DFT results

NbS₃-I by r2SCAN+rVV10 => hole effective mass in the heaviest direction 10.52 m_e, energy separation between the highest and second-highest valence bands at the VBM k-point 0.61 eV, minimum CB to CB+1 separation ΔE_min around the CBM 0.03 eV, closest approach in energy of the top valence band to the next lower band around the VBM 0.04 eV, average in-plane electron effective mass 0.43 m_e
trigonal In₃CaP₃ (P3m1), temperature: 300, carriers: holes, doping: 19 by r2SCAN meta-GGA => clamped-ion permittivity ε_∞ used for AMSET transport calculations 10.0, ε_static as supplied to AMSET 15.9, effective polar optical phonon energy 37 meV, P-wave modulus M as provided to AMSET 111 GPa
WC-type RuB by r2SCAN meta-GGA => ρ(300 K) for 8 nm × 8 nm wire from r2SCAN 11.1 μΩ cm
cubic TlHg₃ (Pm-3m) by r2SCAN meta-GGA => magnetization M 0.00 μB/atom
rhombohedral Mg₃TeO₆ (R-3) by r2SCAN meta-GGA => D_calc 4.47 g cm⁻³, energy of cohesion 4.78 eV/atom; vs lab value: density 4.47 g/cm³ (rhombohedral Mg3TeO6 type, X-ray density)
trigonal LiGe₂Cl₃ (P-3m1) by r2SCAN+D4, averaged at 300 K => average effective mass of holes 0.59 m_e
LuTiNbO6 (P3) by HSE06 hybrid DFT (remark: without LO-TO splitting) => maximum zone-center phonon frequency (no LO-TO splitting) 773 cm^-1
monoclinic BeNaF₃ (Cc) by r2SCAN+rVV10 => low-frequency dielectric constant 3.7
LaAu2Si2 (I4/mmm) by DFT (PBEsol) => electrical resistivity at 300 K 15.8 μΩ cm
orthorhombic Ga₂BaO₃S (Imm2) by r2SCAN meta-GGA (remark: without LO-TO splitting) => maximum zone-center phonon frequency (no LO-TO splitting) 776 cm^-1
orthorhombic Na₂S₂ (Cmce) by r2SCAN meta-GGA => magnetization M 0.00 μB/atom
hexagonal Bi₂ZrLa₃Sb₃ (P6₃/mcm), wavelength: 633, thickness: 10 by r2SCAN+rVV10, from the optical spectrum => intraband plasma frequency 3.11 eV